Calculated properties

MgxZn1−xO (x = 0.877) in Fm-3m, #225, chemically disordered alloy by DFT-r2SCAN → E_form -2.8 eV atom⁻¹
ZrTeS in P-3m1, #164, chemically disordered alloy by r2SCAN+rVV10 → E_form -1.4 eV atom⁻¹